Calculated properties

Task: estimate the HISS result for a neutral vacant Fe site in monoclinic Na3FeF6 (40-atom cell) (remark: doubtful).
Answer: calculated largest energy gap near the Fermi level 1.912 eV

Q: What does HISS+SOC give for Ca incorporated on the Ba sublattice in rhombohedral BaTiO3 (1 in 9)?
A: The calculated largest energy gap near the Fermi level is 4.691 eV and the calculated HOMO-LUMO gap is 4.691 eV.
In experiments on undoped BaTiO3 (tetragonal, P4mm), the band gap is 3.3 eV.